DFT results

1. C18H28MnN6O2S2 (space group P-1, #2): r2SCAN+rVV10 shifted to the HSE06 gap index of refraction at 589 nm along a principal axis tilted 39° from a 1.62, RI at 589 nm (8° from the c axis) 1.78, refractive index n at 29° from [010] (λ = 589 nm) 1.81
2. CuAg2LiBr4 (space group Pmn21, #31): r2SCAN+rVV10 shifted to the HSE06 gap refractive index n along [100] at λ = 589 nm 1.95, n_b(589 nm) 1.98, refractive index for 589 nm light polarised parallel to the c-axis 2.00
3. MgBi4S7 (space group Cm, #8): r2SCAN+rVV10 shifted to the HSE06 gap refractive index along c* at a wavelength of 589 nm 3.62, refractive index n along [100] at λ = 589 nm 3.95, n_b(589 nm) 4.38
4. WMnZn2O6 (space group P21/c, #14): r2SCAN+U shifted to the HSE06 gap RI at 589 nm (50° from the c axis) 2.33, index of refraction at 589 nm along a principal axis tilted 17° from a 2.49, n_b(589 nm) 2.50
5. ThBa2PoO6 (space group R-3, #148): r2SCAN shifted to the HSE06 gap with spin–orbit coupling ordinary refractive index at 589 nm 2.31, refractive index for 589 nm light polarised parallel to the c-axis 2.28
6. C7H5BrO3 (space group P-1): r2SCAN+rVV10 shifted to the HSE06 gap refractive index n at 19° from [010] (λ = 589 nm) 1.52, index of refraction at 589 nm along a principal axis tilted 29° from a 1.96, RI at 589 nm (46° from the c axis) 2.09
7. CuYRbBr5 (space group C2/c, #15): r2SCAN+rVV10 shifted to the HSE06 gap RI at 589 nm (25° from the c axis) 1.84, index of refraction at 589 nm along a principal axis tilted 46° from a 1.89, n_b(589 nm) 1.90
8. silver orthoperiodate (Ag5IO6) (space group R-3c, #167): r2SCAN shifted to the HSE06 gap ordinary refractive index at 589 nm 2.67, refractive index for 589 nm light polarised parallel to the c-axis 2.54